## K3PaBr6 (P21/c)
r²SCAN+rVV10 results
ΔHf: -1.80 eV/atom

## orthorhombic Rh-Au-Bi compound Rh3Au2Bi8 (Cmmm, orthorhombic)
r²SCAN+rVV10 results
ΔHf: -0.02 eV/atom